Computed values

AlGaN2 (R3m, no. 160), point defect Sn_Ga (site 2 of 4), dopant: Sn, 25% / HSE06+D3(BJ) (remark: doubtful: the moment doesn't fit the electron count, so bands are partly filled on this k-mesh) / calculated widest DOS gap near the Fermi level E_F 0.989 eV / calculated electronic gap between occupied and empty levels 0.000 eV / total spin moment per cell 0.520 μ_B / largest on-site spin moment 0.130 μ_B